Calculated properties

Formula & System & Theory & Remark & Electric quadrupole coupling constant C_Q of the O-17 nucleus [MHz] \\
\hline
amorphous In-Ga-Zn oxide (In:Ga:Zn = 3:1:2) & O atom (bonded to 2 In and 1 Zn; to 3 In and 1 Zn without the defect; 2.63 Å from the defect) at an O vacancy holding one H (charge -1; as H on metal; the missing O was bonded to 2 In and 2 Zn; nearest metals In at 1.3 Å, In at 1.7 Å, In at 2.8 Å, Zn at 3.8 Å and Ga at 3.8 Å) & HSE06 on r²SCAN geometries & such values missed their lab check; a learned potential made the glass; metals trap two of the electrons, and in HSE06 such forms are almost never as stable as charge +1 & 5.48 \\